EV93 predicts that Sc3ZnAl3Ge2 in P31m has a density of states within about 0.4 eV of the Fermi level of 0.451 states/eV per atom. r2SCAN+D3(BJ)-ATM gives Al substituting for Ge (4-fold site) in Sr2ScIr4Ge3 in P-4m2 (1 in 12) a density of states within about 0.4 eV of the Fermi level of 0.379 states/eV per atom. r²SCAN gives MgRuIrSn(110) in #216 (6.7 Å film) a work function of 4.47 eV. LDA (VWN) gives LuAu3 in #59 a density of states within about 0.4 eV of the Fermi level of 0.352 states/eV per atom. PBEsol predicts that Rb2Hg2SnI4 in #139 has a formation energy of -0.94 eV/atom. rigid-ion Morse (force field) predicts that the (110) surface of Ca4ZnO5 in I4 (10.4 Å film) has a surface energy of 1.27 J/m2. PBEsol gives a neutral antimony-on-aluminum antisite (next to 3 As and 1 Sb) in Ga6Al2As3Sb5 in #6 (32-atom cell, from the pure elements) a formation energy of 1.95 eV. PBEsol predicts that Sr5AgZn4(101) in #123 (11.2 Å film) has a calculated band gap of 0.00 eV. HSE06 predicts that Zr2IrPt3Si4 in #115 has a density of states within about 0.4 eV of the Fermi level of 0.149 states/eV per atom. HSE06 gives cobalt incorporated on the nickel sublattice (site 4 of 4) in TiMoNi4Si9 in #8 (1 in 12) a density of states within about 0.4 eV of the Fermi level of 0.263 states/eV per atom. r2SCAN+rVV10 gives Mo2Se3Te in R3m a lattice constant a of 3.369 Å and a lattice constant c of 40.05 Å. HSE06 predicts that K2SbBr5 in #5 (remark: doubtful: it includes the strain energy of another functional's geometry) has a formation energy of -1.31 eV/atom. PBEsol gives the (11-20) surface of InMnGaF6 in P312 (5.4 Å film) an electron affinity of 2.63 eV. vdW-DF3-opt1 gives Li2TeCl6 in #162 a hole mass (harmonic mean over directions) of 2.859 m_e. r2SCAN50 gives a neutral iodine-site vacancy in TiI2O7 in #36 (40-atom cell) a calculated widest gap near the Fermi level of 6.188 eV, a calculated gap between filled and empty levels of 6.188 eV, a net spin moment of the cell of 1 μB and a largest spin moment on one atom of 0.423 μB. MS0 gives WO3 in Pm-3m a calculated widest gap near the Fermi level of 0.773 eV and a calculated gap between filled and empty levels of 0.773 eV. In the lab, WO3 (monoclinic, P21/c) shows a band gap of 2.8 eV.